bare Rh(111) following bromine adsorption, 5.4 × 10¹⁴ cm⁻² Br added, reaction 1/2 Br2(g) → Br(surface), in-plane supercell area: 0.75 nm2 by r2SCAN+rVV10 (remark: this method missed its lab check; r2SCAN+rVV10's magnetism here may be an artefact) => mean differential reaction energy over the range from zero to this coverage -2.38 eV, average reaction energy from 4.0 per nm² to this coverage -2.29 eV
gaseous RuI(CO)2, name: dicarbonyliodoruthenium by G0W0@ωB97X-D3(BJ)//ωB97X-D3(BJ) (remark: not checked against measurements) => ionization energy of occupied level 1, counted from the highest, degenerate levels grouped 8.9 eV, ionization energy of occupied level 2, counted from the highest, degenerate levels grouped 9.1 eV, ionization energy of occupied level 3, counted from the highest, degenerate levels grouped 10.0 eV, ionization energy of occupied level 4, counted from the highest, degenerate levels grouped 10.1 eV, ionization energy of occupied level 5, counted from the highest, degenerate levels grouped 10.2 eV, ionization energy of occupied level 6, counted from the highest, degenerate levels grouped 10.5 eV
hydroxyl-terminated monoclinic HfO2(-111) with 2.3 terminal and 2.3 bridged OH per nm², band of the Si-O stretch of O bonded to Hf and Si (one mode per cell) at the reacting site after the step O-H* + SiH3(NSi2H6) → O-SiH3* + disilazane, slab model with a cell area of 1.3 nm² by DFT (PBEsol) (remark: not checked against measurements; the product may have lower forms) => infrared intensity per cell for polarization perpendicular to the surface 7.0 km/mol
anatase TiO2 (space group I41/amd), tin-for-titanium substitution, μ_tot(q = +1) = 1 μB, μ_tot(q = 0) = 0 μB by HSE06 + one-dimensional multiphonon theory (remark: the host also self-traps holes; from an extrapolated curve; such values missed their lab check badly, and real capture can be far faster) => direct NMP hole capture cross section, 300 K, charge state 0 2.3e-15 cm², direct NMP hole capture cross section, 150 K, charge state 0 2.4e-15 cm², direct NMP hole capture cross section, 450 K, charge state 0 2.4e-15 cm², hole trapping coefficient at room temperature via direct multiphonon emission, trap charge state 0 prior to capture 2.2e-08 cm³/s, apparent activation energy Eσ for hole capture at charge 0, from the cross-section near 300 K 0.00 eV
indium zinc oxide (amorphous, 1 In per 3 Zn), O atom (bonded to 4 Zn; 3.08 Å from the defect) at interstitial H (charge -1; as a hydroxyl; nearest metals Zn at 2.3 Å, Zn at 2.5 Å, Zn at 2.7 Å, In at 2.7 Å and In at 2.7 Å) by r2SCAN meta-GGA (remark: not checked against measurements; a learned potential made the glass; it may ionize in a larger cell; metals trap two of the electrons, and in HSE06 such forms are almost never as stable as charge +1; without the cell's charged background, about 0.2 eV higher per unit of positive charge; with the core hole its sign may differ) => initial-state O 1s core-level binding energy shift relative to the O average in the defect-free film 0.07 eV, initial-state O 1s core-level binding energy shift relative to the same atom in the defect-free structure -0.29 eV
SiH3CH3(ads) → SiH2CH3(ads) + H(ads) on Mo3Si(110) (Si termination, Mo precoverage 17.7 nm⁻²), periodic surface cell of 1.35 square nanometres by r2SCAN+rVV10//rev-vdW-DF2 (remark: the same calculation in rev-vdW-DF2 missed its lab check on clean surfaces' barriers; an adsorbed state may be short-lived; no saddle, as the path falls straight to the products; a reactant or product has no intact minimum; further bonds break past the saddle) => peak energy of the proposed pathway relative to the adsorbed products at infinite separation 1.81 eV
the aqueous cleavage of the Si-H bond of SiH-H on an edge of a ten-atom cage cut from silicon and capped with H, as on a (100) face (a cluster model of silicon) by water (helped by H3PO4), 3 further explicit waters, etchant at 1 mol/L, direct path with no adduct by r2SCAN-D4/SMD//B3LYP-D4 (remark: this method missed its lab check) => free energy of activation ΔG_act (25 °C, max. rise from reactants or any prior minimum) 127.2 kJ mol⁻¹, log10 k (Eyring, per bond, k in s⁻¹, 25 °C, 1 M etchant) -9.5
amorphous In-Ga-Zn oxide (In:Ga:Zn = 1:4:1), Ga atom (bonded to 5 O; 3.47 Å from the defect) at interstitial H (charge -1; as a hydroxyl; nearest metals Zn at 2.3 Å, Ga at 2.3 Å, In at 2.5 Å, Ga at 2.8 Å and Ga at 3.0 Å) by r2SCAN meta-GGA (remark: not checked against measurements; a learned potential made the glass; metals trap two of the electrons, and in HSE06 such forms are almost never as stable as charge +1; without the cell's charged background, about 0.2 eV higher per unit of positive charge; with the core hole its sign may differ) => initial-state Ga 1s core-level binding energy shift relative to the Ga average in the defect-free film -0.39 eV, initial-state Ga 1s core-level binding energy shift relative to the same atom in the defect-free structure -0.07 eV
aqueous-phase reaction of Si(OH)3(OSiF(OH)2) with HF to give two molecules of SiF(OH)3, non-ionized species at 1 mol·L⁻¹ in pure water, solvent not modeled explicitly by ωB97M-V/C-PCM//B3LYP-D4 (remark: checked against only a few measurements) => Gibbs free energy change for the reaction at 25 °C -28.9 kJ mol⁻¹
P-4m2 InAlP2 doped with 1.4×10^21 cm^-3 S on P sites (6.25% substitution), periodically doped ordered alloy, neutral impurities, r2SCAN cell parameters from before doping, excluding SOC by TASK on r2SCAN geometries (remark: the same calculation in HSE06 missed its lab check) => electron optical mass parallel to c for the rigid-band host at equal carrier concentration 0.381 m_e, optical effective mass perpendicular to the c axis (undoped host, rigid bands, same electron concentration) 0.504 m_e
clean (111) surface of Cu2O, surface Cu atom (bonded to O, and to Cl of the adsorbate; 0.7 Å below the adsorbate-free surface's top heavy atom) beside reacted SiH2Cl2 (split into ClH2Si (on Cu and O) and Cl (on Cu)), adsorbate coverage of 0.81 per nm² by PBEsol ΔSCF on r2SCAN+rVV10 geometries (remark: its lab check passed, but had no case like this; another termination may be more stable; the surface is metastable, as it has a lower form; includes a rearrangement of the slab; other products may be lower; less sure for a transition metal in a compound) => Cu 2p3/2 CLS relative to the substrate component 0.32 eV
gallium zinc oxide (amorphous, 1 Ga per 5 Zn), Ga atom (bonded to 4 O; 3.25 Å from the defect) at interstitial H (charge -1; as H on metal; nearest metals Zn at 1.6 Å, Zn at 1.7 Å, Zn at 2.8 Å, Zn at 3.1 Å and Zn at 3.2 Å) by r2SCAN meta-GGA (remark: not checked against measurements; a learned potential made the glass; usually not the lowest form at this charge; includes a lasting rearrangement of the glass; without the cell's charged background, about 0.2 eV higher per unit of positive charge; with the core hole its sign may differ) => initial-state Ga 1s core-level binding energy shift relative to the Ga average in the defect-free film -0.15 eV, initial-state Ga 1s core-level binding energy shift relative to the same atom in the defect-free structure 0.05 eV
monoclinic ZrO2 (space group P21/c), Ca on Zr's site, charge -1, spin 1/2, about C1 symmetry, nucleus: Zr with 7 O at 2.03 to 2.31 Å, 4.55 Å from the atom with the most spin by HSE06 hybrid DFT (remark: this charge is never the stable one; the isotropic part lacks core polarization) => ⁹¹Zr anisotropic hyperfine coupling constant b (A∥ = a + 2b) -0.39 MHz
clean (0001) surface of β-Si3N4, surface N atom (bonded to 2 Si, and to Si of the adsorbate; 0.3 Å below the adsorbate-free surface's top heavy atom) beside the adsorbed product of the step SiCl3* → SiCl2* + Cl* (earlier: Si2Cl6 dissociates at its bond to SiCl3; SiCl3 = trichlorosilyl), adsorbate coverage of 0.67 per nm² by r2SCAN on r2SCAN+rVV10 geometries (remark: the surface is metastable, as it has a lower form; the product may have lower forms) => Bader effective charge of nitrogen in the ground state -2.26 e, Bader charge on N in the core-hole state, including the charge of the hole -1.71 e
Ta (space group Im-3m), Ta interstitial at a ⟨100⟩ edge dislocation, b = ⟨100⟩, ξ ∥ ⟨011⟩, (011) glide plane, defect repeated periodically every 9.3 Å along the line by RPBE on PBEsol geometries (remark: the same calculation in r2SCAN missed its lab check; may not be converged with the cell's size) => binding energy to the dislocation (positive = attractive) 5.04 eV
amorphous In-Ga-Zn-O (In:Ga:Zn = 2:1:2), Ga atom (bonded to 4 O; 3.36 Å from the defect) at an O vacancy with one H 2.2 Å away (charge -1; as H on metal; the missing O was bonded to 3 In and 1 Ga; the metals nearest to the vacant site are Ga at 1.6 Å, In at 2.2 Å, In at 2.5 Å, In at 2.5 Å and Ga at 3.4 Å) by r2SCAN meta-GGA (remark: such values missed their lab check; a learned potential made the glass; it may ionize in a larger cell; metals trap two of the electrons, and in HSE06 such forms are almost never as stable as charge +1) => ⁷¹Ga quadrupole coupling constant (C_Q) 15.6 MHz, quadrupolar asymmetry parameter ηQ 0.54
Si(001)–SiO2 interface, added In atom (bonded to 1 H at 1.98 Å and 3 Si at 2.50 to 2.53 Å; 3.9 Å into the Si from the interface) at In on Si's site with added H (charge 0; 3.2 Å into the Si from the interface) in a stack by r2SCAN ΔSCF on HSE06 geometries (remark: atoms' shifts narrowly missed their lab check; one small model of the interface) => difference of the In 3d binding energy from that of gaseous InCl3 (the solid's counted from the valence band maximum of Si, and the gas's from the vacuum level) -9.44 eV
bare a-Al2O3, surface Al atom (bonded to 4 O, and to Cl of the adsorbate; 1.0 Å below the adsorbate-free surface's top heavy atom) beside intact adsorbed TiCl4, adsorbate coverage of 0.90 per nm² by r2SCAN ΔSCF on r2SCAN+rVV10 geometries (remark: its lab check passed, but had no case like this; one small patch, and a learned potential made the glass; its calibration, in a metal, may not carry over; at best metastable, as a reacted form is lower) => Al 2p3/2 core-level binding energy (CLBE, from the surface's pre-adsorption vacuum level, aligned to one measured peak) 80.55 eV
AlGa7As8 (space group F-43m), tin-for-aluminum substitution, ordered alloy, under the most favorable growth conditions for the defect, Δμ_Sn = 0 eV and Δμ_Al = -1.1 eV relative to the elemental phases by r2SCAN with HSE06 band edges (remark: not checked against measurements) => defect formation energy ΔHD,q (q = +1, EF = EV) -0.50 eV, defect formation energy ΔHD,q (q = -1, EF = EV) 3.17 eV, formation energy (EF = Eg/2) 0.24 eV
initially bare tetragonal SrTiO3(001), SrO-ended, after adsorbing 0.8 HCl per nm², 1.21 nm² cell by HSE06//r2SCAN+rVV10 => Ev of the slab's upper half relative to E_vac -5.88 eV, conduction band minimum of the slab's upper half relative to vacuum -2.25 eV
ferroelectric Pca2_1 HfO2(001) film sandwiched between Mo-terminated MoN(0001) electrodes under short-circuit conditions, 8-cation-layer monodomain film, abrupt interfaces, NiAs-type MoN electrodes strained to match, cubic fluorite as the polarization reference by PBEsol on r2SCAN+rVV10 geometries (remark: not checked against measurements; the electrode is strained by up to 5.7%) => out-of-plane electric field Ez inside the film (negative if antiparallel to P) 3.5 MV/cm
HfSiO4 (space group I41/amd), titanium–yttrium defect pair (Ti(Hf)–Y(Hf)), defect charge 0, electron spin 1/2, point symmetry ~C1 by PBEsol on HSE06 geometries => total spin-up minus spin-down population of the Hf atoms 0.00 electrons, total spin-up minus spin-down population of the O atoms 1.02 electrons, total spin-up minus spin-down population of the Si atoms -0.01 electrons, total spin-up minus spin-down population of the Ti atoms -0.02 electrons, total spin-up minus spin-down population of the Y atoms 0.00 electrons
aqueous equilibrium [La(H2O)9]³⁺ + C10H12N2O8⁴⁻ ⇌ [La(C10H12N2O8)(H2O)3]⁻ + 6 H2O, ligand, in any protonation state: ethylenediaminetetraacetate by ωB97M-V/SMD//B3LYP-D4 with 12 explicit outer waters (remark: this method missed its lab check; the method's mean absolute error on like measurements is 2.5 log units) => log stability constant (log₁₀ K) at 25 °C 27.8, standard reaction free energy ΔG° at 25 °C -158.5 kJ mol⁻¹
ZB GaAs, silver-for-gallium substitution, μ_tot(q = -1) = 1 μB, μ_tot(q = -2) = 0 μB by HISS (remark: from an extrapolated curve; such barriers missed their lab check, and real ones can be far lower) => hole capture barrier Eb (classical, CCD, initial charge state q = -2) 0.68 eV